{"compound": "TlAuI3", "space_group": "P21/c", "method": "r2SCAN+rVV10", "net magnetic moment μ [Bohr magnetons per atom]": 0.00}
{"compound": "LuPdAs", "space_group": "F-43m", "method": "r2SCAN", "net magnetic moment μ [Bohr magnetons per atom]": 0.00}